Simulation summary

Compound & Space group & Case & Theory & Remark & Formation energy [eV] \\
\hline
Bi$_2$Sb$_4$Te$_9$ & P3m1, trigonal & v$_\text{Te}$[0] defect (site 3 of 9), relative to the pure elements, supercell of 45 atoms & DFT-r2SCAN & doubtful: it includes the strain energy of another functional's geometry & 1.57 \\